Computed values

r2SCAN with HSE06 band edges predicts that a Bi_P center in Ga₃AlP₄ in P4̄3m, #215 (ordered structure, atoms exchanged with the bulk elements) (remark: not checked against measurements) has a formation energy ΔE_f with the Fermi level at the center of the bandgap of 1.99 eV and a most stable charge state with the Fermi level at midgap of 0.00 e.